DFT results

Q: What does HSE06 ΔSCF on r²SCAN geometries give for a C-on-O substitution in baddeleyite-type HfO2 (charge -2, on the O site with 4 Hf at 2.14 to 2.25 Å, atom: Hf with 6 O at 2.08 to 2.31 Å and 1 C at 2.10 Å, 2.1 Å from the defect) (remark: such values missed their lab check, which had only other elements; the frozen core may make Hf's shifts 10 to 20% too large)?
A: The binding-energy shift of the Hf 4f photoemission peak from its position in the defect-free material is -1.52 eV.

Q: What does RPBE ΔSCF on r²SCAN+rVV10 geometries give for a C atom (bonded to H, 2 C and Sc; C-C 1.41 Å, C-Sc 2.67 Å; one of 6 alike) of gaseous tris(methylcyclopentadienyl)scandium (Sc(MeCp)3) (isolated gas-phase molecule) (remark: its lab check passed, but lacked some of these elements)?
A: The E_B(C 1s) (E_vac = 0, calibrated to one experimental line) is 289.12 eV and the C 1s binding energy shift relative to C bonded to 4 H in gas-phase CH4 is -1.72 eV.

Task: estimate the rev-vdW-DF2 result for SiH3SiH2SiH2(ads) → SiH2SiH2(ads) + SiH3(ads) on NiSi2(111) with Si termination (remark: this method missed its lab check).
Answer: reaction barrier measured from the adsorbed reactant 0.83 eV

Q: What does r²SCAN+rVV10 give for Ir adatom on a free-standing GaSe monolayer containing a single top-layer Se vacancy (adsorbed from above, 63-atom sheet supercell)?
A: The ε_HOMO relative to E_vac on the atom's side is -6.01 eV and the lowest unoccupied level relative to vacuum on the atom side is -5.37 eV.

Task: estimate the rev-vdW-DF2 result for a single Ga-for-Si substitution in the terminating Si plane of PtSi(011) (crystal axes b, a, c in order of increasing length) (remark: this method missed its lab check on pure metals).
Answer: energy change on replacing one silicon atom with gallium drawn from gaseous GaH3 less 3/2 H2, the removed atom going to solid silicon -1.82 eV and E_segr from a like site at 5.1 Å depth to this site (negative if exothermic) -0.11 eV

Task: estimate the r²SCAN+rVV10 result for charge-compensated wurtzite GaN with 2.08% of the cation sites and 2.08% of the N sites vacant (relaxed lattice, Ga47N47 simulation cell).
Answer: effective coordination number of Ga 3.9, mean bond length of gallium atoms 1.938 Å, effective coordination number of N 3.9 and mean bond length of nitrogen atoms 1.939 Å

Q: What does ωB97X-D3(BJ) give for the gas-phase formation of Ta(NH2NH)F4 and HF from TaF5 and N2H4 by protonolysis?
A: The activation entropy at 298 K and 1 bar relative to the separated reactants on the singlet surface is -170.2 J/(mol K) and the zero-point energy of the singlet transition state relative to the separated reactants is -4.7 kJ/mol.

Q: What does r²SCAN + T-matrix and Boltzmann transport give for P on Mg's site in MgO (Fm-3m) (charge +1, no free-carrier scattering, 1e20 defects/cm³) (remark: this method missed its lab check on dopants that give free carriers; the defect's scattering is probably a little low)?
A: The phonon thermal conductivity at 300 K with defect-induced force-constant changes but no mass difference is 40.2 W/m-K.

Q: What does r²SCAN ΔSCF on r²SCAN+rVV10 geometries give for a C atom (bonded to H, 2 C and Co; one of 4 alike) of intact adsorbed CoCp(CO)2 on bare (100)-oriented silicon surface with asymmetric dimers in a primitive (2×2) pattern (areal coverage of 0.85 per square nanometer) (remark: its lab check passed, but had no case like this; partly dissociated, with a bond stretched by over 18%; less sure, as electrons probably drifted into a level that the hole pulls down)?
A: The E_B(C 1s) (adsorbate-free surface E_vac = 0, calibrated to one experimental line) is 289.52 eV.

Q: What does ωB97M-V//ωB97X-D3(BJ) give for the vapor-phase ligand metathesis of MoCl5 with SiH(CH3)3 giving MoHCl4 and SiCl(CH3)3 (remark: not checked against measurements)?
A: The reaction enthalpy ΔH_r (298 K) is -70.1 kJ/mol, the reaction Gibbs energy Δ_rG at 100 °C and 1 bar is -74.6 kJ/mol, the reaction Gibbs energy Δ_rG at 200 °C and 1 bar is -75.6 kJ/mol, the reaction Gibbs energy Δ_rG at 300 °C and 1 bar is -76.6 kJ/mol and the reaction Gibbs energy Δ_rG at 400 °C and 1 bar is -77.5 kJ/mol.

Task: estimate the ωB97M-V without VV10//ωB97X-D3(BJ) result for gaseous In(NMe3) (name: (trimethylamine)indium).
Answer: μ 3.84 D

Task: estimate the DFT-LDA result for AlN:Sc (45.8 cat%), layered hexagonal structure with the layers fixed flat (zero pressure, one Al26Sc22N48 SQS).
Answer: a 3.457 Å and c lattice parameter 4.270 Å

Task: estimate the r2SCAN meta-GGA result for the Σ51 (551)[1-10] symmetric tilt grain boundary in diamond-cubic Ge (remark: not checked against measurements).
Answer: W_sep (work of separation) 2.03 J/m²

Task: estimate the PBE0-D3(BJ) on r²SCAN+rVV10 geometries result for the reaction Si-H + H2S → Si-SH + H2 of one molecule with one Si-H bond in Si44N62H26 model of a-SiN:H with 20% hydrogen content (for one typical Si–H bond of length 1.48 Å, with Si bound to 1 H and 3 N and the departing H bound to 1 Si) (remark: barely checked against measurements; the glass is a bond-switching model; probably about 0.2 eV too low, to judge by coupled cluster on molecules).
Answer: energy of the transition state with respect to the separated reactants (free molecule and glass) 1.76 eV and ΔE‡ relative to the molecule's lowest minimum beside the bond 1.39 eV

Q: What does BEEF-vdW on rev-vdW-DF2 geometries give for an ordered monolayer of the carboxylic acid C5H10O2 (R-COOH → RCOO* + H*, R = butyl, H* on a surface anion) on clean α-Al2O3(0001) surface (remark: not checked against measurements; a small difference, which magnifies errors; at one density or more, a surface atom has sunk, which raises the work function, and another form may be as low)?
A: The incremental reaction energy per added molecule (2.56 → 3.41 nm⁻², negative if exothermic) is -2.0 eV and the incremental reaction energy per added molecule (3.41 → 5.11 nm⁻², negative if exothermic) is -2.2 eV.

Task: estimate the r2SCAN meta-GGA result for an O atom (bonded to 2 In and 1 Ga; 3.10 Å from the defect) at an O vacancy (charge 0; the missing O was bonded to 1 In, 1 Ga and 1 Zn; nearest metals Zn at 1.3 Å, Ga at 2.0 Å, In at 2.4 Å, Ga at 3.2 Å and Ga at 3.5 Å) in amorphous InGaZnO4 (cooled at 270 K/ps) (remark: not checked against measurements; a learned potential made the glass; with the core hole its sign may differ).
Answer: ΔE_B(O 1s, initial state) with respect to the pristine-film O average -0.07 eV and initial-state O 1s core-level shift (CLS) from the same atom's binding energy in the pristine structure 0.17 eV